AlCo [Pm-3m], tensile loading in the [221] direction, uniaxial stress state
functional: r2SCAN
remark: run without spin, though a magnetic state lies lower at the highest stress; past the first instability in r2SCAN
transverse strain along [1-10] at 17.5% tensile strain: -1.8 %
transverse strain along [1-10] at 20% tensile strain: -2.3 %
transverse strain along [1-10] at 22.5% tensile strain: -2.4 %
transverse strain along [1-10] at 25% tensile strain: -2.6 %
transverse strain along [1-10] at 27.5% tensile strain: -2.8 %
transverse strain along [1-10] at 30% tensile strain: -3.0 %